DFT results

[r2SCAN+rVV10] La3Sb2Se (Fddd): plasma frequency ωp = 3.14 eV, rms electron group velocity at EF = 6.04 ×10⁵ m/s, figure of merit ρ0λ = 31.0 ×10⁻¹⁶ Ω m², minimum plasma energy ħω_p = 2.92 eV, largest principal value of ωp = 3.30 eV, product of resistivity and electron mean free path along the most favourable axis = 28.1 ×10⁻¹⁶ Ω m²
[r2SCAN] Li3Ce2PaSe6 (C2/m): calculated E_gap = 0.0 eV